First-principles data

compound	symmetry	system	method	result
rock salt ZrN	-	(001) biaxial strain, ε = -1.5%	GGA-PBEsol	basal-plane resistivity scaling figure of merit (ρ_0λ) 6.372 10⁻¹⁶ Ω m²; ρλ along the c-axis 6.604 10⁻¹⁶ Ω m²; strain energy per atom 11.39 meV atom⁻¹; average in-plane stress (σ_xx + σ_yy)/2 (tensile > 0) -10.76 GPa
RuIr	P4/mmm	-	PW91	basal-plane resistivity scaling figure of merit (ρ_0λ) 3.833 10⁻¹⁶ Ω m²; ρλ along the c-axis 4.052 10⁻¹⁶ Ω m²
hcp Cd	P63/mmc	-	r²SCAN	basal-plane resistivity scaling figure of merit (ρ_0λ) 13.52 10⁻¹⁶ Ω m²; ρλ along the c-axis 12.10 10⁻¹⁶ Ω m²
Hf2ZrC2N	P3m1, No. 156	-	GGA-PBEsol	basal-plane resistivity scaling figure of merit (ρ_0λ) 13.28 10⁻¹⁶ Ω m²; ρλ along the c-axis 22.02 10⁻¹⁶ Ω m²; Poisson's ratio (Hill) 0.195; v_L (polycrystal) 6.812 km/s; speed of sound (shear waves, polycrystal) 4.194 km/s; Debye temperature Θ_D from the average sound velocity 599.5 K
MoAl2	P6/mmm	-	r²SCAN	basal-plane resistivity scaling figure of merit (ρ_0λ) 10.47 10⁻¹⁶ Ω m²; ρλ along the c-axis 9.968 10⁻¹⁶ Ω m²
L11 NiCu	-	-	GGA-PBEsol	basal-plane resistivity scaling figure of merit (ρ_0λ) 6.064 10⁻¹⁶ Ω m²; ρλ along the c-axis 10.94 10⁻¹⁶ Ω m²
AgIn intermetallic	P-6m2, No. 187	-	PBE+D3(BJ)	basal-plane resistivity scaling figure of merit (ρ_0λ) 11.05 10⁻¹⁶ Ω m²; ρλ along the c-axis 11.73 10⁻¹⁶ Ω m²
PtRh intermetallic	P-3m1, No. 164	-	r²SCAN	basal-plane resistivity scaling figure of merit (ρ_0λ) 4.501 10⁻¹⁶ Ω m²; ρλ along the c-axis 6.630 10⁻¹⁶ Ω m²
hcp Zn	P6_3/mmc, No. 194	at 10 GPa	r²SCAN	basal-plane resistivity scaling figure of merit (ρ_0λ) 12.28 10⁻¹⁶ Ω m²; ρλ along the c-axis 7.715 10⁻¹⁶ Ω m²
hcp Hf	P6_3/mmc, No. 194	-	r²SCAN	basal-plane resistivity scaling figure of merit (ρ_0λ) 15.16 10⁻¹⁶ Ω m²; ρλ along the c-axis 12.25 10⁻¹⁶ Ω m²
WMoCSi	P3m1, No. 156	-	r²SCAN	basal-plane resistivity scaling figure of merit (ρ_0λ) 20.88 10⁻¹⁶ Ω m²; ρλ along the c-axis 11.34 10⁻¹⁶ Ω m²
AgMo3 intermetallic	P4/mmm, No. 123	-	GGA-PBEsol	basal-plane resistivity scaling figure of merit (ρ_0λ) 7.070 10⁻¹⁶ Ω m²; ρλ along the c-axis 14.40 10⁻¹⁶ Ω m²; Poisson's ratio (Hill) 0.356; v_L (polycrystal) 5.342 km/s; speed of sound (shear waves, polycrystal) 2.526 km/s; Debye temperature Θ_D from the average sound velocity 337.8 K
γ-TiCu	P4/nmm	-	GGA-PBEsol	basal-plane resistivity scaling figure of merit (ρ_0λ) 9.302 10⁻¹⁶ Ω m²; ρλ along the c-axis 13.63 10⁻¹⁶ Ω m²
rock-salt TaC	Fm-3m	+2.4% uniaxial strain along [001]	GGA-PBEsol	basal-plane resistivity scaling figure of merit (ρ_0λ) 7.015 10⁻¹⁶ Ω m²; ρλ along the c-axis 7.199 10⁻¹⁶ Ω m²; strain energy per atom 11.87 meV atom⁻¹; σ (uniaxial, tension positive) 14.95 GPa
WMo2 intermetallic	P-3m1, No. 164	-	r²SCAN	basal-plane resistivity scaling figure of merit (ρ_0λ) 7.506 10⁻¹⁶ Ω m²; ρλ along the c-axis 7.093 10⁻¹⁶ Ω m²
B2 RhAl	-	ε_[111] = -1%, uniaxial	GGA-PBEsol	basal-plane resistivity scaling figure of merit (ρ_0λ) 16.77 10⁻¹⁶ Ω m²; ρλ along the c-axis 17.13 10⁻¹⁶ Ω m²; strain energy per atom 1.327 meV atom⁻¹; σ (uniaxial, tension positive) -3.220 GPa